Calculated properties

Task: estimate the optB88-vdW//rev-vdW-DF2 result for the (102) face of IrSi (iridium silicide) (space group Pnma) (outer planes as cut: Ir/Si/Si/Ir at depths of 0.0/0.1/0.4/0.5 Å, axes: 5.6 × 3.3 × 6.3 Å) (remark: not checked against measurements).
Answer: surface energy 2.40 J/m2

Task: estimate the LDA result for Ce-substituted Pca2₁ ZrO2, 9.38% of cation sites (no applied stress, one SQS realization with cell contents Zr29Ce3O64) (remark: not checked against measurements).
Answer: direction-averaged optical permittivity 5.73